DFT results

Q: What does r²SCAN+rVV10 give for the band of the Si-N stretch of NH2 bonded to Si (mixed with the motion of the slab's own bonds; 4 modes per cell) at the reacting site before the step N-H* + HfCl4 → N-HfCl3* + HCl on amorphous Si<sub>3</sub>N<sub>4</sub> at surface coverages of 4.3 nm⁻² for NH<sub>2</sub> and 4.3 nm⁻² for NH (A<sub>cell</sub> = 1.2 nm²) (remark: one small patch, and a learned potential made the glass)?
A: The mean length of the stretching bonds is 1.731 Å, the Cartesian force constant between the bond's two atoms (along the bond) is 19.8 eV/Å² and the share of the named motion in the band is 65 %.